Calculated properties

At the PW91 level, a neutral C vacancy (V_{C}) (next to 1 Si) in SnCSi (P3m1, #156) (relative to the pure elements, supercell of 24 atoms) (remark: doubtful: it includes the strain energy of another functional's geometry) shows a formation energy E_f of 0.37 eV.

At the RPBE level, a neutral S antisite on the Se site (S_{Se}) in CdZn2Hg3S3Se3 (P31m, #157) (relative to the pure elements, supercell of 36 atoms) (remark: doubtful: it includes the strain energy of another functional's geometry) shows a formation energy E_f of -0.35 eV.

According to PBEsol, a neutral Sb vacancy (V_{Sb}) in ordered In0.75Ga0.25Sb (P-43m, #215) (relative to the pure elements, supercell of 32 atoms) (remark: doubtful: it includes the strain energy of another functional's geometry) has a formation energy E_f of 2.53 eV.

According to LDA, a neutral Hf vacancy (V_{Hf}) in t-hafnia (+2.25% biaxial (001) strain, 24-atom supercell, Hf-rich conditions) has a formation energy E_f of 17.33 eV.